Simulation summary

Within RPA@r2SCAN, orthorhombic molybdenum germanide Mo5Ge (No. 65) is found to have an enthalpy of formation of 0.03 eV/atom.

rhombohedral lanthanum titanium oxide La4Ti3O12 (No. 148) was studied in WC (remark: doubtful: it includes the strain energy of another functional's geometry), where its enthalpy of formation equals -3.56 eV/atom.

LaPt2Ge2 (P4/nmm) was studied in r²SCAN, where its enthalpy of formation equals -1.05 eV/atom.

orthorhombic AlB4As3P2 (No. 42) was studied in rev-vdW-DF2, where its enthalpy of formation equals 0.30 eV/atom.

tetragonal BAl4P4As (No. 82) was studied in r²SCAN, where its enthalpy of formation equals -0.56 eV/atom.

tetragonal YMn2Ga2 intermetallic (No. 139) was studied in HSE (remark: not the ground state; doubtful: it includes the strain energy of another functional's geometry), where its enthalpy of formation equals -0.23 eV/atom.

rhombohedral zinc manganese titanium oxide ZnMn2TiO6 (No. 146) was studied in HSE, where its enthalpy of formation equals -2.17 eV/atom.

Ba3SrIr2O9 (P-3m1) was studied in r²SCAN, where its enthalpy of formation equals -2.08 eV/atom.

Within GGA-PBEsol, Al5SiTe4 (I4/m) is found to have an enthalpy of formation of -0.15 eV/atom.

Within MACE-MPA-0 (machine-learned potential), trigonal Ag2PdAl3 intermetallic (No. 156) is found to have an enthalpy of formation of -0.19 eV/atom.

Within r2SCAN+D3(BJ), monoclinic Ga8Te5Se3 (No. 6) (Pm-ordered, unlike-pair fraction 19%) is found to have an enthalpy of formation of -0.49 eV/atom.

Within LAK, Ge2CuS3 (P-3m1) is found to have an enthalpy of formation of -0.12 eV/atom.

Within HSE, tetragonal Sn2HgBi2 intermetallic (No. 139) is found to have an enthalpy of formation of 0.13 eV/atom.

Within LDA, monoclinic Rb2AsSnH (No. 11) is found to have an enthalpy of formation of -0.45 eV/atom.

orthorhombic SbGa2Al4P7 (No. 44) was studied in r²SCAN, where its enthalpy of formation equals -0.44 eV/atom.

Within MACE-MPA-0 (machine-learned potential), monoclinic YIn4 intermetallic (No. 11) is found to have an enthalpy of formation of -0.28 eV/atom.